Computed values

reaction hfac* + O* → CF3C(O)CC(CF3)O* + OH* on Rh(111), hfac: hexafluoroacetylacetonate by rev-vdW-DF2 (remark: not checked against measurements) => ΔEr (each adsorbed species calculated separately) 0.48 eV
amorphous Si3N4 with 4.3 NH2 and 4.3 NH per nm², reaction [C5H7O2]* + Ru(cymene)(chd) → [C5H7O2]Ru(cymene)* + chd (Ru(cymene)(chd) = (1,3-cyclohexadiene)(p-cymene)ruthenium) at a full inhibitor layer of acetylacetone (enol) (bound by Hacac + NH2* → C5H7O2* + NH3; 3.4 per nm²), 1.16 nm² cell by r2SCAN+rVV10 (remark: not checked against measurements; its edge-sharing tetrahedra may be unusually reactive; one patch of a glass that a learned potential made; the slab has a lower form) => overall reaction energy, separated reactants to separated products 2.24 eV
Al(CH₃)₃Cl* → Al(CH₃)₃* + Cl* on Ru(0001) by r2SCAN+rVV10//rev-vdW-DF2 (remark: this method puts whole depositions too far uphill; a bond is so stretched that an adsorbate may be little more than its pieces) => ΔEr (each adsorbed species calculated separately) 0.19 eV
the reaction CH2OH* → CH2* + OH* on Pt(111) by rev-vdW-DF2 (remark: not checked against measurements) => ΔEr (each adsorbed species calculated separately) 0.59 eV
C2(ads) → 2 C(ads) on CoSi₂(110) (Co/Si termination) by r2SCAN+rVV10//rev-vdW-DF2 (remark: not checked against measurements) => ΔEr (each adsorbed species calculated separately) 0.49 eV
the reaction C2H2* → CHC* + H* on Ni/Si-terminated NiSi(010) (axes b < a < c) by RPBE//rev-vdW-DF2 (remark: not checked against measurements) => ΔEr (each adsorbed species calculated separately) 0.74 eV
amorphous SiO2 with 4.1 OH per nm², reaction O-H* + Mo(C6H6)2 → O-Mo(C6H6)(C6H6·H)* at a full inhibitor layer of bis(dimethylamino)dimethylsilane (bound by SiMe2(NMe2)2 + H* → SiC4H12N* + C2H7N; 2.1 per nm²), less one molecule per cell,, 1.45 nm² cell by HSE06-D3(BJ)//r2SCAN+rVV10 (remark: not checked against measurements; a structure isn't fully relaxed; one patch of a glass that a learned potential made; the reference layer relaxed to a lower form; the slab has a lower form) => E(adsorbed products) − E(separated reactants) -0.28 eV
F-terminated Si(110) (one F per surface Si atom), etch step (*Si)SiF3 + HF(g) → *SiH + SiF4(g) (HF breaking the last Si-Si back bond; once the site has reacted with 2 F2), A_cell = 1.25 nm² by HSE06-D3(BJ)//r2SCAN+rVV10 with a CCSD(T) cluster correction (remark: not checked against measurements; may include the relief of strain in an etched pit) => overall reaction energy (isolated reactants to isolated products) -2.70 eV, reaction energy ΔEr (free reactants to adsorbed products, desorption excluded) -2.88 eV, desorption energy of the gas-phase product 0.18 eV
MoCl₅* + AlH₃* → AlH₃Cl* + MoCl₄* on Mo(110) by r2SCAN+rVV10//rev-vdW-DF2 (remark: this method puts whole depositions too far uphill; a bond is so stretched that an adsorbate may be little more than its pieces) => ΔEr (each adsorbed species calculated separately) -0.83 eV
Ni(CH₃N(CH₃)CHCH(CH₃)O)* → Ni* + CH₃N(CH₃)CHCH(CH₃)O* on the Si-terminated NiSi₂(111) surface by RPBE//rev-vdW-DF2 (remark: this method puts whole depositions too far uphill) => ΔEr (each adsorbed species calculated separately) 0.14 eV
Si₄₀C₄₄H₆₀ model of a-SiC:H at 42 at% H, reaction Si-Si + H2 → Si-H + H-Si of one molecule with one Si-Si bond, at one 2.49 Å bond picked for a low product, with the attacked Si bonded to 3 C and 1 Si, and the leaving Si to 1 H, 2 C and 1 Si at angles of 96°, 107° and 119° to the bond by r2SCAN+rVV10 (remark: this method missed its lab check on reaction energies; the glass is a bond-switching model) => overall reaction energy from the free gas molecule and guest-free glass to the product (negative if downhill) -0.83 eV
hydroxylated m-ZrO₂(1̄11) slab carrying 4.5 bridging OH per nm², reaction O-H* + MoCl5 → O-MoCl4* + HCl at a full inhibitor layer of butylphosphonic acid (bound by BuPO3H2 + OH* → PC4H10O3* + H2O; 4.5 per nm²), less one molecule per cell,, in-plane cell area 1.33 nm² by HSE06-D3(BJ)//r2SCAN+rVV10 (remark: not checked against measurements; a surface atom is drawn up, over an unknown barrier; other bonds change too; the reference layer relaxed to a lower form) => E(adsorbed products) − E(separated reactants) -1.86 eV